First-principles data

r²SCAN run on monoclinic LiBaRuF6 (P21/c) (remark: the magnetic order is undecided) finished: total magnetic moment per atom = 0.11 Bohr magnetons per atom
r²SCAN run on orthorhombic Ru3Pd (Cmcm) finished: total magnetic moment per atom = 0.00 Bohr magnetons per atom
r²SCAN run on monoclinic Al3RuO6 (P2/c) finished: total magnetic moment per atom = 0.00 Bohr magnetons per atom
r²SCAN+U+rVV10 run on NiCo5O12 (C2/m) finished: total magnetic moment per atom = 0.00 Bohr magnetons per atom
r²SCAN run on triclinic FeSi3 (P-1) (remark: the magnetic order is undecided) finished: total magnetic moment per atom = 0.05 Bohr magnetons per atom
r²SCAN run on orthorhombic ScAlTiO5 (Pnma) finished: total magnetic moment per atom = 0.00 Bohr magnetons per atom
r²SCAN run on SrCoSc2S6 (Pnma) finished: total magnetic moment per atom = 0.10 Bohr magnetons per atom
r²SCAN+rVV10 run on trigonal CuSn2Bi3 (P3m1) finished: total magnetic moment per atom = 0.00 Bohr magnetons per atom
r²SCAN+rVV10 run on orthorhombic Ta2ON2 (Cmc21) finished: total magnetic moment per atom = 0.00 Bohr magnetons per atom
r²SCAN+rVV10 run on orthorhombic La2PdAgBi4 (Pccm) finished: total magnetic moment per atom = 0.00 Bohr magnetons per atom
r²SCAN run on Sc3N (R-3) finished: total magnetic moment per atom = 0.00 Bohr magnetons per atom
r²SCAN run on tetragonal GdTi4Fe5 (P4/mmm) finished: total magnetic moment per atom = 0.24 Bohr magnetons per atom
r²SCAN+rVV10 run on orthorhombic PdIn2Se4 (Imma) finished: total magnetic moment per atom = 0.00 Bohr magnetons per atom
r²SCAN run on hexagonal Ga4Ge3 (P63/m) finished: total magnetic moment per atom = 0.00 Bohr magnetons per atom
r²SCAN+U run on orthorhombic Mg2VO3 (Ibam) finished: total magnetic moment per atom = 0.00 Bohr magnetons per atom
r²SCAN run on Ti6CuGa (P4/mmm) finished: total magnetic moment per atom = 0.01 Bohr magnetons per atom
r²SCAN run on orthorhombic Ca2NiAg (Pnma) (remark: the magnetic order is undecided) finished: total magnetic moment per atom = 0.06 Bohr magnetons per atom
r²SCAN run on cubic ThUTc4 (F-43m) finished: total magnetic moment per atom = 0.05 Bohr magnetons per atom
r²SCAN+U run on orthorhombic Sc2TiO5 (Cmc21) finished: total magnetic moment per atom = 0.00 Bohr magnetons per atom
r²SCAN run on wurtzite AlAs (P63mc) finished: total magnetic moment per atom = 0.00 Bohr magnetons per atom
r²SCAN run on trigonal RbAgSnBi2 (P-3m1) finished: total magnetic moment per atom = 0.00 Bohr magnetons per atom
r²SCAN+U run on orthorhombic Co2IrO4 (Imma) (remark: the magnetic order is undecided) finished: total magnetic moment per atom = 0.00 Bohr magnetons per atom
r²SCAN run on orthorhombic LaCo4Ru (Cmmm) finished: total magnetic moment per atom = 1.33 Bohr magnetons per atom
r²SCAN+rVV10 run on tetragonal MnCoAsF (P4/nmm) (remark: the magnetic order is undecided) finished: total magnetic moment per atom = 0.00 Bohr magnetons per atom